DFT results

Within HSE, Gd on In's site in InAl3P4 [P-43m] (an ordered alloy) is found to have a shortest Gd–P separation, defect charge 0 of 2.65 Å and a gadolinium displacement from the lattice site in the 0 charge state of 0.02 Å.